1. HNMe2 adsorbed on chlorinated α-Al2O3(0001), with 5.1 terminal Cl and 5.1 bridging OH per nm², adsorbed as the whole molecule, 0.73 per square nanometre: RPBE-D3//r2SCAN+rVV10 (remark: not checked against measurements; distant slab atoms move, so it may depend on the cell's size; at best metastable, as a reacted form is lower in r2SCAN+rVV10) adsorption energy E_ads (negative = exothermic) -0.94 eV
2. monoclinic ZrO₂ (P2₁/c, No. 14), silicon–hydrogen defect pair (Si_Zr–Hᵢ), charge 0, spin 1/2, about C1 symmetry, nucleus: O with 3 Zr at 2.10 to 2.20 Å, 2.63 Å from the atom with the most spin: r2SCAN on HSE06 geometries (remark: this charge is never the stable one) eQV_zz/h at the ¹⁷O nucleus 0.88 MHz, spin density integrated over the atom's Voronoi cell 0.033 electrons
3. clean c-TaN(100) with a distorted structure, N atom (bonded to 2 C and Ta; one of 3 alike) of intact adsorbed Ta(NMe2)5, at a coverage of 0.65/nm²: r2SCAN ΔSCF on r2SCAN+rVV10 geometries (remark: not checked against measurements; the thin slab distorts; the surface is metastable, as it has a lower form; partly dissociated, with a bond stretched by over 18%; the slab is probably too thin, so it may be 0.4 eV off; the hole is probably overscreened in this small cell; a charge-transfer final state, so the main line may lie higher) core-level N 1s binding-energy shift (relative to N bonded to 2 C and Ta in gaseous Ta(NMe2)5, a mean over 5 such atoms, after adding the adsorbate-free surface's work function) -0.91 eV, final-state (screening) part of the N 1s shift (relative to N bonded to 2 C and Ta in gaseous Ta(NMe2)5, a mean over 5 such atoms, after adding the adsorbate-free surface's work function) -1.64 eV
4. wurtzite AlN (P63mc), Ge on Al's site next to Ti on Al's site, in its lowest form at each charge: HSE06 (remark: its two charges lie on unlike sites or axes; not checked against measurements) transition level ε(1+/1-) measured from the VBM 4.40 eV, dε(+1/-1)/dP, referenced to the VBM 19 meV/GPa, pressure coefficient of the depth of the (+1/-1) charge transition level below the conduction band edge 24 meV/GPa
5. Si dangling bond (backed by two C and one N) with an added S near the nitrided SiO₂/4H-SiC(112̄0) interface, site 0.7 Å into 4H-SiC from slab interface 2: HISS (remark: one site in one model; one charge is only metastable; a lower structure may be missing; the same calculation in HSE06 missed its lab check) E_t − E_v (+1/0), 4H-SiC -0.13 eV
6. Sc-doped Σ17(530)[001] symmetric tilt grain boundary in bcc Mo, boundary loaded with 1.15 solute atoms per nm²: RPBE (remark: the same calculation in r2SCAN missed its lab check) energy change on moving the solute from its most stable bulk Mo site to the most stable segregation site (negative if bound) -0.45 eV
7. CH₃CCH₃* dissociating to CH₃CCH₂* + H* on Al/Cu-terminated θ-CuAl₂(101): rev-vdW-DF2 carbon-hydrogen distance in the activated complex (bond being broken) 1.53 angstrom, ν_imag of the transition state (magnitude, slab frozen) 1008 cm⁻¹, net Bader charge of the adsorbate at the transition state -1.03 e, ΔZPE‡ (forward) -0.14 eV
8. aqueous GeH(SiH₃)₂-OH + H₃PO₄ reaction (Ge–O cleavage, SiGe cluster model), microsolvated by 3 extra waters, 1 mol/L etchant, associative route: r2SCAN-D4/SMD//B3LYP-D4 (remark: this method missed its lab check; the change with temperature is unreliable) lg(k/s⁻¹) per bond from Eyring theory at 80 °C and c(etchant) = 1 mol/L 5.5, lg(k/s⁻¹) per bond from Eyring theory at 160 °C and c(etchant) = 1 mol/L 5.1